BaPt$_2$As$_2$ (I4/mmm); LDA; E$_{form}$ -0.79 eV atom⁻¹
ZnPd$_2$Al$_4$ (Cmmm); r²SCAN; E$_{form}$ -0.50 eV atom⁻¹
TiSiC2 (P63mc); PET-OMAD-S (machine-learned potential); E$_{form}$ -0.09 eV atom⁻¹
ordered Hg$_{0.2}$Cd$_{0.8}$S$_{0.2}$Se$_{0.8}$ (Imm2); PBEsol; E$_{form}$ -0.50 eV atom⁻¹
CsK$_2$F$_3$ (P$\bar{3}$m1); PET-MAD-S 1.6+D3(BJ) (machine-learned potential); E$_{form}$ -2.97 eV atom⁻¹
Na$_3$AsS$_4$ (Pmn2$_1$); LDA (remark: doubtful: it includes the strain energy of another functional's geometry); E$_{form}$ -0.76 eV atom⁻¹
LaScNi2 (Amm2); PBEsol; E$_{form}$ -0.34 eV atom⁻¹
Ti$_2$Si (I4/mcm); WC (remark: doubtful: it includes the strain energy of another functional's geometry); E$_{form}$ -0.73 eV atom⁻¹
Pd$_2$NiSi$_6$ (P$\bar{3}$m1); PBEsol; E$_{form}$ -0.32 eV atom⁻¹
Ta$_3$MoGe$_2$C$_2$ (P3m1); r²SCAN; E$_{form}$ -0.44 eV atom⁻¹
RhPt$_3$B$_4$ (C222); RPA@r2SCAN; E$_{form}$ -0.07 eV atom⁻¹
AuInI$_4$ (I$\bar{4}$); r²SCAN; E$_{form}$ -0.57 eV atom⁻¹
ScTaMo4 (F-43m); optB88-vdW; E$_{form}$ -0.03 eV atom⁻¹
MgScIrRh (F$\bar{4}$3m); PBEsol; E$_{form}$ -0.70 eV atom⁻¹
GaAl$_3$N$_3$P (Amm2); PET-OMat-S (machine-learned potential); E$_{form}$ -0.81 eV atom⁻¹
RuNi$_3$Al$_4$ (Im$\bar{3}$m); PET-OMat-S (machine-learned potential); E$_{form}$ -0.68 eV atom⁻¹
Rh2IrAl3 (P4/mmm); rMS-RPBEl (remark: doubtful: it includes the strain energy of another functional's geometry); E$_{form}$ -1.11 eV atom⁻¹
NaAgFeBr$_4$ (P2/m); WC (remark: doubtful: it includes the strain energy of another functional's geometry); E$_{form}$ -0.76 eV atom⁻¹
chalcopyrite CuGaTe2 (I-42d); r2SCAN+rVV10+SOC; E$_{form}$ -0.31 eV atom⁻¹; vs lab value: formation enthalpy = -168.2 kJ/mol
MgScV$_2$N (P4/mmm); PBEsol; E$_{form}$ -0.54 eV atom⁻¹
BaSrCu2Zn2 (P-3m1); r²SCAN; E$_{form}$ -0.12 eV atom⁻¹
YRuPdSi$_2$ (I$\bar{4}$m2); optB88-vdW (remark: doubtful: it includes the strain energy of another functional's geometry); E$_{form}$ -0.86 eV atom⁻¹
AlGaSeS (Pm); LDA; E$_{form}$ -0.77 eV atom⁻¹
ordered VGe$_{0.75}$Sn$_{0.25}$ (R3m); r²SCAN; E$_{form}$ 0.09 eV atom⁻¹